the gas-phase ion-pair formation e⁻ + SnH2(PMe3) → SnH2⁻ + PMe3⁺ + e⁻ was studied in CCSD(T)//ωB97X-D3(BJ) (remark: not checked against measurements), where its thermochemical threshold energy at 0 K equals 7.83 eV.
the gas-phase dissociative ionization e⁻ + GaH(OMe) → GaH + OCH3⁺ (rearranged) + 2 e⁻ was studied in ωB97M-V//ωB97X-D3(BJ) (remark: not checked against measurements), where its thermochemical threshold energy at 0 K equals 9.38 eV.
Within ωB97M-V//ωB97X-D3(BJ), the gas-phase dissociative ionization e⁻ + HfCpH3 → HfH3 + Cp⁺ + 2 e⁻ (remark: not checked against measurements) is found to have a thermochemical threshold energy at 0 K of 13.31 eV.
the electron-capture-induced dissociation of vapor-phase Nb(OH) into OH and Nb⁻ was studied in B2GP-PLYP-D3(BJ)//ωB97X-D3(BJ) (remark: not checked against measurements; an atom's spin-orbit lowering may be too small), where its thermochemical threshold energy at 0 K equals 4.10 eV.
Within PBE0-D3(BJ)//ωB97X-D3(BJ), the gas-phase dissociative ionization e⁻ + C2H5Cl → CH2Cl + CH3⁺ + 2 e⁻ (parent molecule: chloroethane) is found to have a thermochemical threshold energy at 0 K of 13.66 eV.
Within r2SCAN-D4//ωB97X-D3(BJ), the gas-phase ion-pair formation e⁻ + SeOBr → SeO⁺ + Br⁻ + e⁻ (remark: not checked against measurements) is found to have a thermochemical threshold energy at 0 K of 8.81 eV.
Within CCSD(T)//ωB97X-D3(BJ), the gas-phase dissociative ionization e⁻ + InMe2(NSi2H6) → InMe(NSi2H6) + CH3⁺ + 2 e⁻ (remark: not checked against measurements) is found to have a thermochemical threshold energy at 0 K of 12.51 eV.
the reaction Si(SiCl$_{3}$)Cl(g) + e⁻ → SiCl⁺(g) + SiCl$_{3}$⁻(g) + e⁻ was studied in PBE0-D3(BJ)//ωB97X-D3(BJ) (remark: not checked against measurements), where its thermochemical threshold energy at 0 K equals 7.14 eV.